Simulation summary

* hydroxylated (-111) surface of monoclinic HfO$_{2}$ with terminal and bridging OH coverages of 2.3 and 2.3 nm⁻², respectively, reaction [C4H9S]* + HfCl4 → Cl* + [C4H9S]HfCl3 at a full inhibitor layer of butanethiol (bound by BuSH + OH* → C4H9S* + H2O; 3.8 per nm²), less one molecule per cell,, in-plane cell area 1.31 nm², pressure of the gas 10 Pa: transition-state theory on r²SCAN+rVV10 (remark: not checked against measurements; no saddle was found; the adsorbed product is only the whole precursor, with a bridging ligand; the products lie above the transition state; with estimated vibrations) log10 of the site-normalized net reaction rate in s⁻¹ at 150 °C, with competing channels neglected -9.4, log10 of the site-normalized net reaction rate in s⁻¹ at 250 °C, with competing channels neglected -3.6, log10 of the site-normalized net reaction rate in s⁻¹ at 350 °C, with competing channels neglected 0.3